Computed values

According to PBEsol, monoclinic hafnium zirconium titanium oxide HfZr2TiO8 (Pm) (-1.2% biaxial strain in the (001) plane) (remark: doubtful) has an electron effective mass of 3.01 m_e.

At the PBE level, monoclinic GeSiO4 (P2/c) (+2% biaxial strain in the (001) plane) shows an electron effective mass of 0.29 m_e.

At the PBE level, a sheet of Sb2Se2Te (+0.75% uniaxial strain in its plane, at right angles to a shortest lattice vector) shows an electron effective mass of 0.10 m_e.

According to PBE, rhombohedral sodium silver chloride NaAgCl2 (R-3m) has an electron effective mass of 0.36 m_e.

At the PBE level, orthorhombic hafnium zirconium titanium oxide Hf2ZrTiO8 (Cmm2) (-3% uniaxial strain along [100], other dimensions held) (remark: doubtful) shows an electron effective mass of 1.52 m_e.

At the LDA level, trigonal scandium yttrium aluminum oxide ScYAl2O6 (P-3m1) shows an electron effective mass of 0.42 m_e.

At the revTPSS level, tetragonal lanthanum niobium oxide LaNbO4 (P-4m2) (remark: doubtful) shows an electron effective mass of 0.67 m_e.

At the TPSS level, cubic perovskite SrSnO3 (+1% uniaxial strain along [111]) shows an electron effective mass of 0.19 m_e.

According to PBEsol, beta-NbNO (+3% biaxial strain in the (001) plane, other dimensions held) (remark: doubtful) has an electron effective mass of 0.76 m_e.

According to PBEsol, Sc2GeSiO7 (Cm) (+0.8% biaxial strain in the (010) plane) has an electron effective mass of 2.34 m_e.

At the PBE level, tetragonal strontium lead titanium oxide SrPbTi2O6 (I-42m) (remark: doubtful) shows an electron effective mass of 0.66 m_e.

According to LDA, cubic NaPF6 (Fm-3m) has an electron effective mass of 0.64 m_e.